Calculated properties

Q: What does PET-OMat-S+D3(BJ) (machine-learned potential) give for GeHf4SnN8 in Pm, #6 (remark: doubtful: the cell and its end members may not have kept one structure)?
A: The energy of mixing from GeSn5N8 and GeHf5N8 in the Pm structure is 10.38 meV/atom.